Computed values

We ran r²SCAN on interstitial Ru in RuSi in Pm-3m (remark: not checked against measurements) and found that its effective formation energy (stoichiometric crystal at 300 °C) is 8.30 eV.
When Al_ad on Al/Sc-terminated L1_2-Al₃Sc(211) (ideal cut, lowest-energy termination) is calculated with r²SCAN (remark: not checked against measurements; uses lower magnetic states in which it wasn't relaxed), the effective formation energy (against the bulk, stoichiometric crystal at 300 °C) is 0.21 eV.